DFT-r2SCAN run on NRh₂Zr₂ in P3̄m1 finished: formation enthalpy = -0.93 eV/atom
DFT-r2SCAN run on Mn₄Rh₃Te₄ in P4̄3m finished: formation enthalpy = -0.44 eV/atom